Computed values

1. EtOH adsorbed on amorphous Si3N4 with 4.3 F and 4.3 NH per nm², coverage 0.86 per nm², intact: r2SCAN+rVV10 (remark: one small patch, and a learned potential made the glass; the surface is metastable, as it has a lower form) shortest bond from adsorbate O to surface Si 1.99 Å, closest H···N hydrogen-bonding contact, adsorbate O-H as donor 1.84 Å, largest change in C-O bond length on adsorption 0.032 Å, largest change in O-H bond length on adsorption 0.032 Å